Relaxed structures from a DFT study of COOH adsorbed on Ru(0001) precovered with 2.9 CH2CHCH2 per nm²

They can include metastable forms and reference structures, such as a clean host or a free molecule. Learned potentials proposed many of the starting structures, and made any amorphous part.

A slab (C10H16O2Ru64), relaxed in rev-vdW-DF2 with the first 32 atoms held:
92
Lattice="10.8425 0 0 -5.4212 9.3898 0 0 0 22.5" pbc="T T F"
Ru 0 1.565 6
Ru 2.711 1.565 6
Ru 5.421 1.565 6
Ru 8.132 1.565 6
Ru -1.355 3.912 6
Ru 1.355 3.912 6
Ru 4.066 3.912 6
Ru 6.777 3.912 6
Ru -2.711 6.26 6
Ru 0 6.26 6
Ru 2.711 6.26 6
Ru 5.421 6.26 6
Ru -4.066 8.607 6
Ru -1.355 8.607 6
Ru 1.355 8.607 6
Ru 4.066 8.607 6
Ru 1.355 0.783 8.138
Ru 4.066 0.783 8.138
Ru 6.777 0.783 8.138
Ru 9.487 0.783 8.138
Ru 0 3.13 8.138
Ru 2.711 3.13 8.138
Ru 5.421 3.13 8.138
Ru 8.132 3.13 8.138
Ru -1.355 5.477 8.138
Ru 1.355 5.477 8.138
Ru 4.066 5.477 8.138
Ru 6.777 5.477 8.138
Ru -2.711 7.825 8.138
Ru 0 7.825 8.138
Ru 2.711 7.825 8.138
Ru 5.421 7.825 8.138
Ru -0.001 1.571 10.289
Ru 2.721 1.568 10.273
Ru 5.428 1.559 10.272
Ru 8.134 1.566 10.266
Ru -1.351 3.918 10.253
Ru 1.35 3.912 10.275
Ru 4.08 3.904 10.268
Ru 6.782 3.906 10.261
Ru -2.706 6.263 10.262
Ru 0.014 6.262 10.267
Ru 2.714 6.263 10.26
Ru 5.433 6.264 10.264
Ru -4.063 8.61 10.262
Ru -1.354 8.622 10.261
Ru 1.358 8.609 10.261
Ru 4.07 8.624 10.264
Ru 1.356 0.773 12.338
Ru 4.075 0.813 12.319
Ru 6.765 0.787 12.337
Ru 9.499 0.798 12.311
Ru 2.707 3.115 12.307
Ru -1.366 5.482 12.31
Ru 4.045 5.45 12.315
Ru 1.338 5.567 12.349
Ru -0.008 7.781 12.333
Ru 5.419 7.793 12.328
Ru 0.012 3.144 12.39
Ru 8.127 3.141 12.373
Ru 5.382 3.163 12.397
Ru 6.759 5.558 12.352
Ru -2.683 7.875 12.376
Ru 2.728 7.896 12.367
C 4.707 3.723 14.222
C 1.041 6.84 14.233
C 6.436 6.846 14.211
H 5.524 7.533 14.319
C 2.472 8.94 14.293
C -3.018 8.977 14.282
H 1.457 0.189 14.39
H 6.967 0.176 14.417
C -1.213 3.851 14.377
O 4.066 4.809 14.404
H -1.195 4.968 14.433
H 0.15 7.539 14.364
C 8.327 3.241 14.527
C 2.316 7.52 14.472
C -3.155 7.556 14.484
C 0.041 3.183 14.568
H 8.772 0.019 14.756
H 3.254 0.082 14.765
H 6.2 5.978 14.845
H 0.895 3.772 14.912
H 7.544 3.894 14.921
H 0.836 5.965 14.867
H -0.008 2.183 15.012
H 8.33 2.251 15
H 3.102 6.956 14.983
H 5.4 2.206 15.062
H -2.379 7.036 15.054
O 4.925 3.013 15.358

A slab (C10H16O2Ru64), relaxed in rev-vdW-DF2 with the first 32 atoms held:
92
Lattice="10.8425 0 0 -5.4212 9.3898 0 0 0 22.5" pbc="T T F"
Ru 0 1.565 6
Ru 2.711 1.565 6
Ru 5.421 1.565 6
Ru 8.132 1.565 6
Ru -1.355 3.912 6
Ru 1.355 3.912 6
Ru 4.066 3.912 6
Ru 6.777 3.912 6
Ru -2.711 6.26 6
Ru 0 6.26 6
Ru 2.711 6.26 6
Ru 5.421 6.26 6
Ru -4.066 8.607 6
Ru -1.355 8.607 6
Ru 1.355 8.607 6
Ru 4.066 8.607 6
Ru 1.355 0.783 8.138
Ru 4.066 0.783 8.138
Ru 6.777 0.783 8.138
Ru 9.487 0.783 8.138
Ru 0 3.13 8.138
Ru 2.711 3.13 8.138
Ru 5.421 3.13 8.138
Ru 8.132 3.13 8.138
Ru -1.355 5.477 8.138
Ru 1.355 5.477 8.138
Ru 4.066 5.477 8.138
Ru 6.777 5.477 8.138
Ru -2.711 7.825 8.138
Ru 0 7.825 8.138
Ru 2.711 7.825 8.138
Ru 5.421 7.825 8.138
Ru 5.43 1.547 10.264
Ru 0.007 1.569 10.272
Ru 2.723 1.567 10.261
Ru 8.129 1.566 10.282
Ru -1.342 3.907 10.271
Ru 1.36 3.921 10.253
Ru 4.088 3.912 10.274
Ru 6.786 3.893 10.255
Ru -2.696 6.268 10.257
Ru 0.016 6.254 10.273
Ru 2.717 6.261 10.273
Ru 5.414 6.267 10.265
Ru -4.061 8.605 10.276
Ru -1.352 8.62 10.263
Ru 1.353 8.608 10.262
Ru 4.09 8.61 10.261
Ru 4.067 0.772 12.311
Ru 9.487 0.795 12.31
Ru 2.712 3.129 12.295
Ru 8.129 3.107 12.324
Ru 6.789 5.446 12.342
Ru -1.374 5.462 12.325
Ru 4.057 5.456 12.335
Ru -0.017 7.792 12.344
Ru -2.722 7.883 12.338
Ru 1.349 0.793 12.369
Ru 6.762 0.788 12.354
Ru -0.014 3.148 12.395
Ru 5.383 3.123 12.394
Ru 1.322 5.562 12.358
Ru 5.491 7.816 12.365
Ru 2.75 7.876 12.359
C 4.64 3.628 14.204
C -2.797 5.047 14.177
C 1.103 6.872 14.225
C -3.986 7.282 14.201
H -1.801 5.583 14.303
C 2.509 8.983 14.279
H 6.995 0.2 14.419
C 1.169 2.466 14.428
O 4.029 4.733 14.399
H 0.202 7.55 14.381
H -2.989 7.806 14.362
C 1.314 1.034 14.516
H 2.084 3.075 14.543
C 6.888 5.856 14.468
C 2.374 7.56 14.466
C -0.076 3.15 14.571
H 8.8 0.078 14.743
H 8.07 4.054 14.654
H 0.925 5.977 14.842
H 6.098 7.85 14.763
H 2.278 0.684 14.907
H 0.456 0.518 14.968
H 5.221 2.052 15.023
H -0.916 2.561 14.957
H -0.046 4.172 14.956
H 3.165 7.008 14.981
H 6.079 5.427 15.06
O 4.78 2.876 15.326

A slab (C10H16O2Ru64), relaxed in rev-vdW-DF2 with the first 32 atoms held:
92
Lattice="10.8425 0 0 -5.4212 9.3898 0 0 0 22.5" pbc="T T F"
Ru 0 1.565 6
Ru 2.711 1.565 6
Ru 5.421 1.565 6
Ru 8.132 1.565 6
Ru -1.355 3.912 6
Ru 1.355 3.912 6
Ru 4.066 3.912 6
Ru 6.777 3.912 6
Ru -2.711 6.26 6
Ru 0 6.26 6
Ru 2.711 6.26 6
Ru 5.421 6.26 6
Ru -4.066 8.607 6
Ru -1.355 8.607 6
Ru 1.355 8.607 6
Ru 4.066 8.607 6
Ru 1.355 0.783 8.138
Ru 4.066 0.783 8.138
Ru 6.777 0.783 8.138
Ru 9.487 0.783 8.138
Ru 0 3.13 8.138
Ru 2.711 3.13 8.138
Ru 5.421 3.13 8.138
Ru 8.132 3.13 8.138
Ru -1.355 5.477 8.138
Ru 1.355 5.477 8.138
Ru 4.066 5.477 8.138
Ru 6.777 5.477 8.138
Ru -2.711 7.825 8.138
Ru 0 7.825 8.138
Ru 2.711 7.825 8.138
Ru 5.421 7.825 8.138
Ru 5.429 1.556 10.25
Ru -0.004 1.568 10.281
Ru 2.715 1.571 10.27
Ru 8.137 1.566 10.262
Ru -1.355 3.921 10.259
Ru 1.35 3.903 10.286
Ru 4.081 3.9 10.264
Ru 6.782 3.908 10.263
Ru -2.7 6.262 10.264
Ru 0.009 6.262 10.258
Ru 2.712 6.266 10.265
Ru 5.433 6.261 10.26
Ru -4.068 8.608 10.268
Ru -1.346 8.609 10.265
Ru 1.364 8.605 10.261
Ru 4.058 8.616 10.275
Ru 1.351 0.769 12.335
Ru 4.086 0.808 12.308
Ru 6.773 0.824 12.306
Ru 9.472 0.788 12.312
Ru 2.709 3.116 12.308
Ru 4.051 5.441 12.314
Ru -1.355 5.489 12.319
Ru 1.362 5.484 12.305
Ru 5.401 7.798 12.319
Ru 0.013 3.134 12.393
Ru 5.388 3.143 12.403
Ru 8.128 3.135 12.378
Ru 6.763 5.563 12.354
Ru 0.009 7.848 12.366
Ru -2.686 7.874 12.377
Ru 2.725 7.854 12.383
C 4.735 3.724 14.226
C 6.399 6.83 14.211
H 5.511 7.54 14.304
C -3.03 8.943 14.291
H 1.453 0.166 14.395
C -1.175 3.828 14.392
O 4.072 4.799 14.402
H 1.52 6.021 14.441
C 1.508 7.137 14.374
C 8.375 3.196 14.533
H -1.168 4.944 14.451
C -3.189 7.524 14.482
C 0.224 7.781 14.512
C 0.086 3.174 14.575
C 2.772 7.776 14.561
H 3.248 0.034 14.777
H 0.933 3.776 14.916
H 7.58 3.826 14.943
H 6.147 5.972 14.85
H 3.584 7.135 14.909
H -0.56 7.152 14.94
H 0.052 2.172 15.015
H 8.4 2.194 14.982
H 0.255 8.783 14.959
H 2.756 8.777 15.007
H 5.482 2.242 15.083
H -2.432 6.987 15.058
O 4.987 3.04 15.37

A slab (C10H16O2Ru64), relaxed in rev-vdW-DF2 with the first 32 atoms held:
92
Lattice="10.8425 0 0 -5.4212 9.3898 0 0 0 22.5" pbc="T T F"
Ru 0 1.565 6
Ru 2.711 1.565 6
Ru 5.421 1.565 6
Ru 8.132 1.565 6
Ru -1.355 3.912 6
Ru 1.355 3.912 6
Ru 4.066 3.912 6
Ru 6.777 3.912 6
Ru -2.711 6.26 6
Ru 0 6.26 6
Ru 2.711 6.26 6
Ru 5.421 6.26 6
Ru -4.066 8.607 6
Ru -1.355 8.607 6
Ru 1.355 8.607 6
Ru 4.066 8.607 6
Ru 1.355 0.783 8.138
Ru 4.066 0.783 8.138
Ru 6.777 0.783 8.138
Ru 9.487 0.783 8.138
Ru 0 3.13 8.138
Ru 2.711 3.13 8.138
Ru 5.421 3.13 8.138
Ru 8.132 3.13 8.138
Ru -1.355 5.477 8.138
Ru 1.355 5.477 8.138
Ru 4.066 5.477 8.138
Ru 6.777 5.477 8.138
Ru -2.711 7.825 8.138
Ru 0 7.825 8.138
Ru 2.711 7.825 8.138
Ru 5.421 7.825 8.138
Ru 8.132 1.55 10.256
Ru -0.012 1.568 10.284
Ru 2.725 1.569 10.259
Ru 5.437 1.562 10.254
Ru -1.336 3.913 10.251
Ru 1.37 3.924 10.287
Ru 4.069 3.897 10.257
Ru 6.772 3.912 10.257
Ru -2.7 6.262 10.279
Ru 0.004 6.26 10.274
Ru 2.708 6.269 10.277
Ru 5.432 6.266 10.261
Ru -4.061 8.6 10.26
Ru -1.356 8.612 10.273
Ru 1.362 8.607 10.27
Ru 4.069 8.612 10.271
Ru 1.361 0.764 12.311
Ru 6.77 0.803 12.315
Ru 0.044 3.078 12.339
Ru 2.704 3.12 12.312
Ru -1.356 5.46 12.324
Ru 4.096 5.477 12.32
Ru 6.779 5.502 12.297
Ru 0.006 7.836 12.32
Ru 5.409 7.838 12.299
Ru 4.093 0.783 12.382
Ru 9.519 0.845 12.387
Ru 5.384 3.153 12.391
Ru 8.117 3.166 12.377
Ru 1.363 5.47 12.383
Ru -2.725 7.803 12.388
Ru 2.723 7.866 12.382
C 5.034 3.897 14.242
C -0.995 2.118 14.251
C -2.406 4.243 14.278
C -2.854 9.212 14.341
H 1.6 0.393 14.383
H -0.085 2.786 14.38
H -1.472 4.856 14.384
O 4.516 5.046 14.412
C 1.435 7.048 14.38
H 0.451 7.577 14.438
C 3.763 0.618 14.522
C 8.587 2.822 14.482
C 1.389 5.617 14.542
C -2.962 7.799 14.548
C 2.6 7.874 14.544
H 7.583 4.727 14.769
H -3.947 7.409 14.833
H 10.038 1.234 14.88
H 3.57 1.62 14.919
H 2.418 8.899 14.888
H 4.584 0.105 15.043
H 0.458 5.22 14.958
H 2.287 5.158 14.968
H 3.477 7.397 14.996
H 7.817 2.298 15.053
H 5.676 2.382 15.129
H -2.125 7.305 15.056
O 5.349 3.265 15.4

A slab (C10H16O2Ru64), relaxed in rev-vdW-DF2 with the first 32 atoms held:
92
Lattice="10.8425 0 0 -5.4212 9.3898 0 0 0 22.5" pbc="T T F"
Ru 0 1.565 6
Ru 2.711 1.565 6
Ru 5.421 1.565 6
Ru 8.132 1.565 6
Ru -1.355 3.912 6
Ru 1.355 3.912 6
Ru 4.066 3.912 6
Ru 6.777 3.912 6
Ru -2.711 6.26 6
Ru 0 6.26 6
Ru 2.711 6.26 6
Ru 5.421 6.26 6
Ru -4.066 8.607 6
Ru -1.355 8.607 6
Ru 1.355 8.607 6
Ru 4.066 8.607 6
Ru 1.355 0.783 8.138
Ru 4.066 0.783 8.138
Ru 6.777 0.783 8.138
Ru 9.487 0.783 8.138
Ru 0 3.13 8.138
Ru 2.711 3.13 8.138
Ru 5.421 3.13 8.138
Ru 8.132 3.13 8.138
Ru -1.355 5.477 8.138
Ru 1.355 5.477 8.138
Ru 4.066 5.477 8.138
Ru 6.777 5.477 8.138
Ru -2.711 7.825 8.138
Ru 0 7.825 8.138
Ru 2.711 7.825 8.138
Ru 5.421 7.825 8.138
Ru 5.43 1.56 10.249
Ru -0.002 1.571 10.257
Ru 2.739 1.566 10.276
Ru 8.147 1.579 10.28
Ru -1.362 3.92 10.275
Ru 1.354 3.905 10.278
Ru 4.075 3.908 10.274
Ru 6.793 3.921 10.259
Ru 0.009 6.247 10.251
Ru -2.699 6.259 10.278
Ru 2.722 6.258 10.262
Ru 5.423 6.256 10.266
Ru -4.072 8.59 10.277
Ru -1.336 8.613 10.265
Ru 1.368 8.604 10.28
Ru 4.073 8.608 10.251
Ru 1.358 0.794 12.272
Ru 6.79 0.786 12.309
Ru 9.486 0.809 12.339
Ru 2.703 3.136 12.333
Ru 8.153 3.131 12.348
Ru -1.329 5.479 12.329
Ru 1.359 5.488 12.302
Ru 4.118 5.472 12.346
Ru 6.752 5.502 12.342
Ru -2.71 7.839 12.317
Ru 4.027 0.711 12.364
Ru 0.036 3.142 12.415
Ru 5.432 3.081 12.357
Ru 0.017 7.815 12.409
Ru 2.734 7.824 12.363
Ru 5.44 7.867 12.39
C 6.631 2.597 14.223
C 5.425 4.806 14.197
C -1.844 9.007 14.232
H 9.458 0.437 14.338
C 0.879 3.235 14.257
H -2.664 8.221 14.314
C 4.164 8.698 14.305
H 7.604 3.145 14.387
O 2.136 3.209 14.436
H 6.412 5.324 14.4
C -0.307 6.979 14.427
C 5.437 3.374 14.471
H -1.194 6.325 14.549
C 2.954 7.94 14.515
C 5.505 8.241 14.53
C -0.529 8.398 14.474
H 6.669 1.595 14.679
H 4.625 5.373 14.704
H -4.622 9.025 14.802
H 3.262 0.437 14.896
H 0.587 6.575 14.91
H 2.112 8.512 14.913
H 4.592 2.932 15.006
H 3.078 6.969 15.009
H 0.219 9.021 14.974
H -0.78 3.367 15.106
H 5.636 7.319 15.106
O 0.156 3.338 15.4
